DFT results

TiBr4 [C2/c], -1.2% biaxial strain in the (001) plane
functional: r2SCAN+D3(BJ)
d<sub>max</sub> from Ti to its first coordination shell: 2.718 Å
strain perpendicular to the (001) plane: 0.468 %

Mn<sub>2</sub>GaAl<sub>2</sub>Ge [P4mm, No. 99], -1.6% equibiaxial strain in (001)
functional: LDA
density of states N(E) averaged over approximately E<sub>F</sub> ± 0.2 eV: 0.327 states/eV per atom
spin polarization P close to the Fermi level: -0.81 %
largest single-site spin moment (m<sub>max</sub>): 2.229 μ_B

Zn<sub>2</sub>PCl [P3m1, No. 156]
functional: PBE+D3(BJ)
cell length a: 3.960 Å
c-axis lattice parameter: 6.513 Å
density ρ: 3.701 g/cm3
mean nearest-neighbour (NN) spacing: 2.340 Å
shortest Cl–X distance (X in the first shell): 2.554 Å
d<sub>max</sub> from Cl to its first coordination shell: 2.554 Å

TaTiSiGe [Pm]
functional: PBEsol
density of states N(E) averaged over approximately E<sub>F</sub> ± 0.2 eV: 0.539 states/eV per atom

TiNbCN [P4/mmm, No. 123], with the lattice vectors of HfNbCN
functional: PBEsol
frequency of the lowest Γ-point optical mode (negative values denote imaginary frequencies): 197.3 cm-1

InBi (indium bismuthide) [P4/nmm, No. 129]
functional: PBE
density of states N(E) averaged over approximately E<sub>F</sub> ± 0.4 eV: 0.325 states/eV per atom
direction-averaged ω<sub>p</sub>: 4.075 eV
intraband plasma frequency ω<sub>p</sub> (E ∥ ab): 4.400 eV
ħω_p,c: 3.331 eV
directionally averaged resistivity–mean free path product: 27.96 10⁻¹⁶ Ω m²
basal-plane ρλ: 25.45 10⁻¹⁶ Ω m²

NbTi<sub>3</sub>Si<sub>2</sub>Ge<sub>2</sub> [Pmmm, No. 47], uniaxial strain ∥ [001]: -2%
functional: r2SCAN
d<sub>max</sub> from Ti to its first coordination shell: 2.970 Å
average strain perpendicular to the loading direction: 0.864 %

CuSnO<sub>3</sub> (copper stannate) [R32, No. 155]
functional: vdW-DF-cx
remark: doubtful: it includes the strain energy of another functional's geometry
formation energy: -1.14 eV atom⁻¹

Rb<sub>3</sub>PtO<sub>2</sub> [P4<sub>2</sub>/mnm, No. 136]
functional: LAK
remark: doubtful: it includes the strain energy of another functional's geometry
formation energy: -1.18 eV atom⁻¹

TiSn<sub>3</sub>S<sub>2</sub>Se<sub>6</sub> [P3m1, No. 156], 3 GPa
functional: PET-MAD-S 1.6+D3(BJ) (machine-learned potential)
volume: 22.7 Å3/atom

ScBi<sub>2</sub>FeO<sub>6</sub> [R3, No. 146], +1% equibiaxial strain in (0001)
functional: PET-OMat-S (machine-learned potential)
remark: not the ground state
volume: 13.6 Å3/atom

CoRu [Cmcm, No. 63]
functional: PBEsol
density of states N(E) averaged over approximately E<sub>F</sub> ± 0.2 eV: 1.266 states/eV per atom
Hill shear modulus: 154.2 GPa
isotropic Young's modulus in the Voigt–Reuss–Hill (VRH) scheme: 398.1 GPa
VRH Poisson's ratio: 0.291
longitudinal sound speed in the polycrystalline material: 6.781 km/s
transverse sound velocity v<sub>t</sub> of the polycrystalline aggregate: 3.681 km/s

GaInNAs [R3m, No. 160]
functional: r2SCAN+rVV10
density of states N(E) averaged over approximately E<sub>F</sub> ± 0.2 eV: 0.205 states/eV per atom
avg. Fermi velocity v<sub>F</sub>: 9.555 10⁵ m/s

GeSi<sub>7</sub>C<sub>8</sub> [R3m, No. 160]
functional: PET-OMAD-S (machine-learned potential)
C<sub>44</sub>: 146.5 GPa
VRH Poisson's ratio: 0.180
Vickers hardness predicted by an empirical model: 25.57 GPa
longitudinal sound speed in the polycrystalline material: 10.99 km/s
transverse sound velocity v<sub>t</sub> of the polycrystalline aggregate: 6.861 km/s
Debye temperature from elastic constants: 1026 K

ZrB2 [P6/mmm], on the lattice of TaB2
functional: PW91
density of states N(E) averaged over approximately E<sub>F</sub> ± 0.2 eV: 0.100 states/eV per atom

BiSb5Te9, sheet
functional: LAK
electron affinity: 4.31 eV